According to DFT (LDA), an isolated sheet of SnS$_2$ has a mean in-plane Young's modulus of the sheet of 72.75 N/m. At the DFT (PBE) level, an isolated sheet of GeS shows a mean in-plane Young's modulus of the sheet of 19.85 N/m.